First-principles data

Q: What does rev-vdW-DF2 give for substitutional Ag on the Ta site 3.3 Å below the N-terminated ε-TaN(10-11) surface?
A: The height of Ag relative to the top atomic plane of the clean surface is -3.21 Å, the Ag off-centering distance is 0.12 Å, the nearest-neighbor Ag–N distance is 2.17 Å, the nearest-neighbor Ag–Ta distance is 2.87 Å, the partial charge on Ag from Bader analysis is 0.17 e and the maximum displacement of the host atoms is 0.17 Å.